ωB97M-V//r2SCAN+rVV10 predicts that the reaction [C2H3O2]* + Ru(tmm)(CO)3 → [C2H3O2]Ru(tmm)(CO)2* + CO (Ru(tmm)(CO)3 = tricarbonyl(trimethylenemethane)ruthenium) at a full inhibitor layer of acetic acid (bound by AcOH + OH* → C2H3O2* + H2O; 4.5 per nm²), less one molecule per cell, on hydroxylated m-ZrO2(-111), bridging OH coverage 4.5 nm⁻² (A = 1.33 nm² per cell) (remark: not checked against measurements; an unconfirmed saddle) has an apparent barrier (transition state vs. separated reactants) of 0.85 eV and a ΔE‡ (from the adsorbed state) of 1.86 eV. harmonic transition-state theory on r2SCAN+rVV10//rev-vdW-DF2 gives splitting of cyclo[CH(SiI3)CHCHCHCH]* into cyclopentadienyl* and SiI3* on C54-type TiSi2(111) with Si termination (remark: the same calculation in rev-vdW-DF2 missed its lab check on barriers; a lower path, on which other bonds change too, may exist) a log₁₀ of the forward rate constant kf (s⁻¹) at 200 °C of 2.9, a log₁₀ of the forward rate constant kf (s⁻¹) at 300 °C of 5.0, a log₁₀ of the forward rate constant kf (s⁻¹) at 400 °C of 6.5 and a log10 of the reactive sticking coefficient at 300 °C of -6.6. transition-state theory on HSE06-D3(BJ)//r2SCAN+rVV10 gives the reaction O-H* + (O)2MoF4* → (O)3MoF3* + HF (later ligand exchange; following O-H* + MoF6 → O-MoF5* + HF and then O-H* + O-MoF5* → (O)2MoF4* + HF; the grafted Mo is bonded to two O and one OH of the surface) on hydroxylated α-Al2O3 substrate, (0001) face, bridging OH site density 15.3 nm⁻² (A = 1.37 nm² per surface cell) (remark: r2SCAN+rVV10 missed its lab check on barriers; the products lie above the transition state) a log10(k/s⁻¹) at 100 °C of 3.8, a log10(k/s⁻¹) at 200 °C of 5.7, a log10(k/s⁻¹) at 300 °C of 7.0 and a log10(k/s⁻¹) at 400 °C of 7.9. r2SCAN+rVV10 on r2SCAN geometries predicts that an interstitial La in organosilicate glass (SiCOH) with CH2 making up a quarter of the inter-silicon bridges (Fermi energy at midgap) (remark: not checked against measurements; the glass is a bond-switching model) has a most stable charge state of 1 e. rev-vdW-DF2 predicts that Ni(cyclo[CCHCHCHCH])Cp adsorbed on Si-terminated NiSi2(111) has a net QTAIM charge on the adsorbate of -1.40 e, a ΔWF on adsorption, 1.54 nm² per adsorbate of -0.26 eV and a highest harmonic wavenumber of the adsorbate of 3131 cm-1. ωB97M-V//ωB97X-D3(BJ) predicts that the gas-phase dissociation BF3(OMe2) → BF3 + Me2O (remark: not checked against measurements) has a dissociation energy at 0 K of 0.60 eV. PBEsol + Boltzmann transport with a constant mean free path predicts that Zn7Mo (Fm-3m, #225) (r2SCAN-optimized geometry) (remark: the same calculation in r2SCAN missed its lab check) has an ordinary Hall coefficient for ωcτ ≪ 1 at 295 K (RH < 0 for electrons) of -2.63 ×10⁻¹⁰ m³/C. r2SCAN meta-GGA gives the 12 non-hydroxyl O atoms (those within 4 Å of the defect) at interstitial H (charge +1; as a hydroxyl; nearest metals Ga at 2.4 Å, Ga at 2.5 Å, Ga at 2.8 Å, Ga at 3.3 Å and Ga at 3.3 Å) in amorphous Ga2O3 (remark: not checked against measurements; a learned potential made the glass; includes a lasting rearrangement of the glass; without the cell's charged background, about 0.2 eV higher per unit of positive charge) an initial-state contribution to the mean oxygen 1s binding-energy shift from the same atoms in the absence of the defect of 0.08 eV. DFT-LDA gives La-doped, O-deficient anatase TiO2 (4 La_Ti + 2 V_O in 8 f.u.) (minimum-energy configuration among those examined, no residual stress, sp. gr. P21/c, anatase parent-cell axes (a ≤ b)) (remark: the same calculation in PBEsol on the r2SCAN+rVV10 structure missed its lab check; the anatase cell is probably only metastable; the anatase cell is partly reconstructed) an aa component of the electronic dielectric tensor of 4.35, a b-axis optical permittivity of 4.18 and a high-frequency dielectric constant along c of 4.38. HSE06 hybrid DFT gives the (V(B) + V(N)) complex in zinc-blende BN (charge +1, spin 1/2, about Cs symmetry, nucleus: N with 3 B at 1.47 to 1.50 Å, 2.74 Å from the atom with the most spin, mean of 2 alike) a nitrogen-14 hyperfine interaction tensor eigenvalue closest to zero of 7.52 MHz, a ¹⁴N HFC principal value Aii (second largest in magnitude) of 7.58 MHz, a largest-magnitude principal component of the nitrogen-14 hyperfine interaction of 23.3 MHz and a core-polarization correction to the ¹⁴N Fermi-contact hyperfine coupling of -4.92 MHz. r2SCAN meta-GGA predicts that an O vacancy holding one H in amorphous InGaZnO4 (cooled at 270 K/ps) (charge +1, with H bonded to Ga at 1.64 Å, Zn at 1.86 Å, and 2.52 Å from the nearest O) (remark: a learned potential made the glass; this method's wavenumbers just missed their lab check) has an ω_max of H (harmonic) of 1645 cm-1 and a Bader charge of H of -0.48 e. transition-state theory on r2SCAN+rVV10 gives the reaction Si2H6(g) + H* → SiH3* + SiH4(g) (exchange with a surface group; the molecule's Si atom gives one of its own H atoms to the leaving group, and takes the surface's) at a surface Si atom that is rebonded to a step on Si(001)-(2×1)-H surface with SB steps (rebonded) (A = 4.73 nm² per surface cell) (remark: not checked against measurements) a log₁₀ of the rate of crossing the barrier from the gas, per free site, in s⁻¹, at p = 1 Torr and T = 400 °C of -8.7, a log₁₀ of the rate of crossing the barrier from the gas, per free site, in s⁻¹, at p = 1 Torr and T = 600 °C of -6.0, a log₁₀ of the rate of crossing the barrier from the gas, per free site, in s⁻¹, at p = 1 Torr and T = 800 °C of -4.3, a log₁₀ of the rate of crossing the barrier from the gas, per free site, in s⁻¹, at p = 1 Torr and T = 1000 °C of -3.1, a log k (base 10, s⁻¹) referenced to the adsorbed state, T = 400 °C of -0.7 and a log k (base 10, s⁻¹) referenced to the adsorbed state, T = 600 °C of 2.4.